First-principles data

## Ru(0001), with a quarter layer of O in hcp hollows (2×2), surface Ru atom (bonded to H, O and 9 Ru, and to B of the adsorbate; 1.0 Å below the adsorbate-free surface's top heavy atom) beside intact adsorbed BH3, coverage 0.99 per nm²
r2SCAN ΔSCF on r2SCAN+rVV10 geometries results
remark: its lab check passed, but had no case like this; at best metastable, as a reacted form is lower
core-level Ru 3d5/2 binding energy (from the Fermi level, calibrated to one measured line): 280.26 eV
core-level Ru 3d5/2 binding-energy shift (relative to the substrate's own line): 0.27 eV
initial-state part of the Ru 3d5/2 shift (relative to the substrate's own line): 0.21 eV
final-state (screening) part of the Ru 3d5/2 shift (relative to the substrate's own line): 0.06 eV

## pristine RuAl(110), surface Ru atom (bonded to H, 6 Al and 4 Ru, and to Si of the adsorbate; 0.2 Å above the adsorbate-free surface's top heavy atom) beside intact adsorbed SiH3, coverage 1.00 per nm²
r2SCAN ΔSCF on r2SCAN+rVV10 geometries results
remark: its lab check passed, but had no case like this; partly dissociated, with a bond stretched by over 18%; its calibration, in a metal, may not carry over; at best metastable, as a reacted form is lower
core-level Ru 3d5/2 binding energy (from the Fermi level, calibrated to one measured line): 278.97 eV